Simulation summary

PbNi5Ge (P4/mmm) was studied in r²SCAN, where its bulk modulus B equals 166 GPa.
FeCuSb2O6 (R3) was studied in PET-OMat-S (machine-learned potential), where its bulk modulus B equals 59 GPa.
As measured, InTe (Fm-3m) has a bulk modulus of 69.7 GPa (6-coordinate). Within BEEF-vdW, rock-salt InTe is found to have a bulk modulus B of 35 GPa.
Within GGA-PBEsol, Tl2HCl (P4/mmm) is found to have a bulk modulus B of 23 GPa.